According to TM, CsMg₄As₃ (P4/mmm, No. 123) has a calculated band gap of 1.2 eV.
According to M06-SX, Cs₂SnBr₂Cl₂I₂ (Fmmm, No. 69) has a calculated band gap of 2.4 eV.
At the DFT-HSE06 level, the SrSnF₆(001) surface (Fm3̄m, No. 225) (t_film = 17.5 Å) shows a calculated band gap of 7.4 eV.
According to DFT-HSE06, the TlMnSbI₆(112̄0) surface (P312, No. 149) (t_film = 7.5 Å) has a calculated band gap of 3.2 eV.
At the HISS level, the Sc₄SbBi₃(010) surface (P2/c, No. 13) (t_film = 8.3 Å) shows a calculated band gap of 0.0 eV.
At the DFT (LDA) level, In₃Ga₂Te₃Se₂ (I4/mmm, No. 139) shows a calculated band gap of 0.0 eV.
At the DFT-HSE06 level, the Ti₂Ge(001) surface (P4/nmm, No. 129) (t_film = 14.2 Å) shows a calculated band gap of 0.0 eV.
According to DFT (LDA), SrMgO₂ (P3₁21, No. 152) has a calculated band gap of 3.3 eV.
According to HSE12s, the (110) surface of Y3ZnGa2 (P4/mmm) (9.9 Å film) has a calculated band gap of 0.0 eV.
According to DFT-HSE06, the Mg₄IrPtIn₂(112̄0) surface (P6̄m2, No. 187) (t_film = 4.6 Å) has a calculated band gap of 0.0 eV.
According to HSE12s, the (101) surface of La9Ga4 (I4/m) (9.3 Å film) has a calculated band gap of 0.0 eV.
According to DFT-HSE06, the Ag₄Sn(110) surface (I4/m, No. 87) (t_film = 4.6 Å) has a calculated band gap of 0.0 eV.
According to DFT-HSE06, orthorhombic CaGeO₃ perovskite has a calculated band gap of 3.9 eV.
At the DFT-HSE06 level, the RhNiSi₄(112̄0) surface (R3̄m, No. 166) (t_film = 5.8 Å) shows a calculated band gap of 0.0 eV.
According to HISS, the (100) surface of CaTl2Br4 (C2/m) (18.3 Å film) has a calculated band gap of 4.6 eV.
At the SOGGA level, a (100)-oriented film of Zr₂PdH₂ (ca. 8 Å thick) shows a calculated band gap of 0.0 eV.
At the HSE06+D3(BJ) level, a sheet of NbF4 (I4/mmm) (3 layers) shows a calculated band gap of 0.0 eV.
According to r²SCAN+D3(BJ), In₂Ga₆Se₇S (Cm, No. 8) has a calculated band gap of 1.3 eV.
At the DFT-HSE06 level, the Y₂TeS(112̄0) surface (P6₃/mmc, No. 194) (t_film = 10.0 Å) shows a calculated band gap of 0.0 eV.
According to DFT (LDA), ScZnIn (P-62m) has a calculated band gap of 0.0 eV.
At the HISS level, the (010) surface of CsZnInP2 (C2/m) (6.2 Å film) shows a calculated band gap of 0.7 eV.
At the DFT-HSE06 level, V6CrOs5 (Immm) shows a calculated band gap of 0.0 eV.
According to DFT-r2SCAN, the SnSi₆C(010) surface (Cm, No. 8) (t_film = 5.5 Å) has a calculated band gap of 0.2 eV.
According to DFT-HSE06, the ZrRhAg₂(100) surface (I4/mmm, No. 139) (t_film = 3.8 Å) has a calculated band gap of 0.0 eV.